Calculated properties

LDA predicts that C1 N5 Zr6 [C2/m] (+0.5% (010) biaxial strain) has a calculated energy band gap of 0.00 eV. PET-OMat-S (machine-learned potential) predicts that SnGe2S3 [Immm] has a wavenumber of the lowest-lying optical phonon at the Brillouin zone centre (negative if imaginary) of -127.3 cm-1. GGA-PBEsol predicts that Ca1 O6 Pb1 Zr2 [Pmm2] (remark: doubtful: it includes the strain energy of another functional's geometry) has a formation enthalpy of -2.90 eV atom⁻¹. HSE06@PBE predicts that a two-dimensional structure of Ga5 In3 Se8 (in-plane εxx = εyy = +2%) has an electron affinity of 3.84 eV.